Simulation summary

Within HSE, a (100) slab of Fe7Co (I4/mmm) (thickness t = 7.9 Å) is found to have an electron work function of 4.72 eV.
Within HSE, a sheet of WSnS2Te2 (Cm) (1 layer) (remark: doubtful) is found to have an electron work function of 5.34 eV.